DFT results

Q: What does rev-vdW-DF2//r2SCAN+rVV10 give for tricarbonyl(trimethylenemethane)ruthenium adsorbed on a full inhibitor layer of aniline (bound by aniline → C6H6N* + H*; 1.4 per nm²) on dehydrated a-SiO2 (1.4 free OH nm⁻², strained and exposed Si) (A = 1.45 nm² per cell) (remark: not checked against measurements; one patch of a glass that a learned potential made; the slab has a lower form)?
A: The adsorption energy for molecular (undissociated) adsorption, negative if favourable is -0.61 eV.

Q: What does ωB97M-V//r2SCAN+rVV10 give for tricarbonyl(trimethylenemethane)ruthenium adsorbed on (0001) surface of β-Si3N4 with 6.0 OH and 6.0 NH groups per square nanometre (A = 1.50 nm² per cell) (remark: not checked against measurements; the slab has a lower form)?
A: The adsorption energy for molecular (undissociated) adsorption, negative if favourable is -0.71 eV.

Q: What does rev-vdW-DF2//r2SCAN+rVV10 give for tetrakis(dimethylamido)hafnium adsorbed on a full inhibitor layer of 1-hexyne (bound by BuCCH → C6H9* + ½ H2; 5.4 per nm²) on bare W(110) (1.48 nm² cell) (remark: not checked against measurements)?
A: The adsorption energy for molecular (undissociated) adsorption, negative if favourable is -0.55 eV.

Task: estimate the HSE06-D3(BJ)//r2SCAN+rVV10 result for HfCl4 adsorbed on a full inhibitor layer of bis(dimethylamino)dimethylsilane (bound by SiMe2(NMe2)2 + H* → SiC4H12N* + C2H7N; 1.7 per nm²), less one molecule per cell, on amorphous HfO2 film surface with an areal OH density of 6.7/nm² (A = 1.19 nm² per cell) (remark: not checked against measurements; one patch of a glass that a learned potential made).
Answer: adsorption energy for molecular (undissociated) adsorption, negative if favourable -2.46 eV

Q: What does rev-vdW-DF2//r2SCAN+rVV10 give for (cyclopentadienyl)tris(dimethylamido)hafnium adsorbed on a full inhibitor layer of ethanol (bound by EtOH → C2H5O* + ½ H2; 5.7 per nm²) on clean (0001) surface of ruthenium (A = 1.57 nm² per cell) (remark: not checked against measurements)?
A: The adsorption energy for molecular (undissociated) adsorption, negative if favourable is -0.55 eV.

Task: estimate the r2SCAN+rVV10 result for MoO2Cl2 adsorbed on a full inhibitor layer of butylamine (bound by BuNH2 → C4H10N* + ½ H2; 5.9 per nm²) on clean (110) surface of molybdenum (A = 1.54 nm² per cell) (remark: not checked against measurements; it binds more strongly between the inhibitors; the adsorbed precursor is ionized, so this holds only at about one per cell).
Answer: adsorption energy for molecular (undissociated) adsorption, negative if favourable -0.73 eV

Q: What does rev-vdW-DF2//r2SCAN+rVV10 give for HfI4 adsorbed on bare Cu(111) (0.88 nm² cell) (remark: this method missed its lab check on desorption)?
A: The adsorption energy for molecular (undissociated) adsorption, negative if favourable is -2.14 eV.